When chlorine replacing one host atom in the outermost plane of the molybdenum (111) surface (Cl shifts off the site during geometry optimization) is calculated with rev-vdW-DF2 (remark: run without spin, though it may be magnetic; metastable, as the impurity lies lower away from the site), the height of Cl above the clean surface's top atoms is 0.77 Å, the displacement of Cl from the lattice site is 1.64 Å, the distance from Cl to the nearest Mo is 2.58 Å, the Bader charge of Cl is -0.64 e and the largest displacement of a host atom is 0.09 Å. When one chlorine atom incorporated on the tantalum sublattice of TaSi2 at 4.2 Å below the silicon-terminated (10-12) face (Cl shifts off the site during geometry optimization) is calculated with rev-vdW-DF2, the height of Cl above the clean surface's top atoms is -3.47 Å, the displacement of Cl from the lattice site is 0.96 Å, the distance from Cl to the nearest Si is 2.42 Å, the distance from Cl to the nearest Ta is 2.50 Å, the Bader charge of Cl is -0.79 e and the largest displacement of a host atom is 0.82 Å. When Rh(100) with one Rh atom 1.8 Å below the surface replaced by Cl is calculated with rev-vdW-DF2 (remark: metastable, as the impurity lies over 1 eV lower away from the site), the height of Cl above the clean surface's top atoms is -2.39 Å, the displacement of Cl from the lattice site is 0.56 Å, the distance from Cl to the nearest Rh is 2.38 Å, the Bader charge of Cl is -0.31 e and the largest displacement of a host atom is 0.07 Å. When Cl in place of one N atom 4.3 Å below the TiN(100) surface is calculated with rev-vdW-DF2, the height of Cl above the clean surface's top atoms is -4.19 Å, the displacement of Cl from the lattice site is 0.10 Å, the distance from Cl to the nearest Ti is 2.34 Å, the Bader charge of Cl is -0.84 e and the largest displacement of a host atom is 0.37 Å. We ran rev-vdW-DF2 on Cl in place of one Si atom 5.4 Å below the Si-terminated C49-TiSi2(021) surface (axes a < c < b) (remark: the real surface would probably be partly covered by its own adatoms) and found that its height of Cl above the clean surface's top atoms is -5.36 Å, its displacement of Cl from the lattice site is 0.10 Å, its distance from Cl to the nearest Ti is 2.51 Å, its distance from Cl to the nearest Si is 2.69 Å, its Bader charge of Cl is -0.84 e and its largest displacement of a host atom is 0.54 Å. We ran rev-vdW-DF2 on substitutional Cl at a lattice site 5.2 Å below the ferromagnetic Ni(100) surface and found that its height of Cl above the clean surface's top atoms is -5.13 Å, its displacement of Cl from the lattice site is 0.37 Å, its distance from Cl to the nearest Ni is 2.28 Å, its Bader charge of Cl is -0.48 e, its change in the slab's magnetic moment is -1.0 μB and its largest displacement of a host atom is 0.14 Å. We ran rev-vdW-DF2 on one Cl atom filling a single Al vacancy 4.4 Å beneath the Al/Ir-terminated (110) facet of IrAl and found that its height of Cl above the clean surface's top atoms is -4.19 Å, its displacement of Cl from the lattice site is 0.21 Å, its distance from Cl to the nearest Ir is 2.43 Å, its Bader charge of Cl is -0.33 e and its largest displacement of a host atom is 0.09 Å. When Ir(111) with one Ir atom 4.4 Å below the surface replaced by Cl is calculated with rev-vdW-DF2, the height of Cl above the clean surface's top atoms is -4.53 Å, the displacement of Cl from the lattice site is 0.56 Å, the distance from Cl to the nearest Ir is 2.37 Å, the Bader charge of Cl is -0.26 e and the largest displacement of a host atom is 0.10 Å. When Cl-substituted PtSi(011) (Si-terminated, one Si → Cl, site depth 3.1 Å) (b < a < c setting) is calculated with rev-vdW-DF2, the height of Cl above the clean surface's top atoms is -3.02 Å, the displacement of Cl from the lattice site is 0.42 Å, the distance from Cl to the nearest Pt is 2.49 Å, the Bader charge of Cl is -0.40 e and the largest displacement of a host atom is 0.63 Å. We ran rev-vdW-DF2 on one chlorine atom incorporated on the silicon sublattice of NiSi at 2.5 Å below the Ni/Si-terminated (111) face (b < a < c setting) and found that its height of Cl above the clean surface's top atoms is -2.47 Å, its displacement of Cl from the lattice site is 0.14 Å, its distance from Cl to the nearest Ni is 2.30 Å, its Bader charge of Cl is -0.50 e and its largest displacement of a host atom is 0.28 Å. When one Cl atom filling a single Si vacancy in the top atomic layer of the Si-terminated (111) facet of CoSi2 is calculated with rev-vdW-DF2, the height of Cl above the clean surface's top atoms is 0.65 Å, the displacement of Cl from the lattice site is 0.65 Å, the distance from Cl to the nearest Co is 2.48 Å, the Bader charge of Cl is -0.49 e and the largest displacement of a host atom is 0.09 Å. We ran rev-vdW-DF2 on Pt(111) with one Pt atom 4.6 Å below the surface replaced by Cl and found that its height of Cl above the clean surface's top atoms is -4.30 Å, its displacement of Cl from the lattice site is 0.56 Å, its distance from Cl to the nearest Pt is 2.41 Å, its Bader charge of Cl is -0.19 e and its largest displacement of a host atom is 0.21 Å.